Computed values

r2SCAN gives a (110)-oriented VMo surface (Pm$\bar{3}$m) a workfunction of 4.67 eV.
PBEsol gives a (010)-oriented Ca$_5$YGe$_3$ surface (Imm2) a workfunction of 2.77 eV.
r2SCAN gives a (11$\bar{2}$0)-oriented Ta$_4$CN$_3$ surface (P$\bar{6}$m2) a workfunction of 4.51 eV.
r2SCAN predicts that a (120)-oriented NiPtSi$_2$ surface (Pmn2$_1$) (without spin polarization) has a workfunction of 5.20 eV.
r2SCAN gives a (50$\bar{1}$)-oriented Ta$_2$NbW$_5$Os surface (C2/m) a workfunction of 4.74 eV.
r2SCAN gives a (112)-oriented Zr$_2$VMnGe$_2$ surface (P$\bar{4}$m2) a workfunction of 3.91 eV.
PBEsol gives a (10$\bar{1}$2)-oriented Y$_2$Pt$_4$GaPb surface (P$\bar{3}$m1) a workfunction of 3.86 eV.
r2SCAN+rVV10 gives a (100)-oriented PtTe$_4$ surface (P2/m) a workfunction of 4.73 eV.
PBEsol gives the (211) surface of theta-CuAl2 (I4/mcm) a workfunction of 4.23 eV.
r2SCAN predicts that the (301) surface of Zr3Ni (Pnma) (no spin) has a workfunction of 3.56 eV.
PBEsol predicts that a (001)-oriented Zr$_2$Te surface (P4/nmm) has a workfunction of 4.09 eV.
r2SCAN predicts that a (011)-oriented Ir$_2$Si surface (Pnma) has a workfunction of 4.97 eV.